crystal; space group; system; method; remark; result
MnGe4Se5; I4; -; DFT-PBEsol; not the ground state; volume per atom 21.0 Å^3/atom
K2CuAgHf2Se6; Amm2; -; DFT-PBEsol; -; enthalpy of formation -1.07 eV per atom
silver oxide (Ag2O3); Fdd2; under biaxial strain of +2% in the (100) plane; GW (G0W0 from HSE06); -; calculated bandgap energy 1.83 eV
potassium gold titanium telluride (K2Au2TiTe4); C222; -; PET-MAD-S 1.6 (machine-learned potential); -; volume per atom 31.2 Å^3/atom